{"formula": "Ti2Ni2GeSi", "sg": "Pmc21", "case": "(010) surface, 14.0 Å film", "xc": "r²SCAN+rVV10", "density of states within about 0.2 eV of the Fermi energy [states/eV per atom]": 0.605}
{"formula": "Lu4As2SbBi", "sg": "P2/m", "xc": "PET-OMat-S (machine-learned potential)", "enthalpy of formation [eV/atom]": -1.13}
{"formula": "Ta8Zn", "case": "(110) film, about 14 Å thick, with Nb for the outermost Ta", "xc": "GGA-PBEsol", "density of states within about 0.2 eV of the Fermi energy [states/eV per atom]": 0.951}
{"formula": "NbV₂C₂", "sg": "R3̄m", "case": "(112̄0) surface plane, 9.0 Å thick", "xc": "GGA-PBEsol", "mean NN distance [Å]": 1.996, "separation of the film's two opposite outermost atomic planes [Å]": 7.511, "shortest interatomic contact [Å]": 1.895}